MFM capacitor at 0 V (ferroelectric: Pca21 Hf<sub>0.5</sub>Zr<sub>0.5</sub>O<sub>2</sub> (111), both electrodes: Pt (111)), 6 cation planes thick, ordered alloy, fcc Pt strained to fit the film, abrupt single-domain model, polarization counted from cubic fluorite, with 1/2 O removed for each outermost cation at its top interface; RPBE on r2SCAN+rVV10 geometries (remark: not checked against measurements; an electrode reconstructed); difference between the polarities in the two interfaces' mean electron barrier (polarized up minus down) 0.06 eV; energy difference between the polarities (polarized up minus down) -0.17 J/m²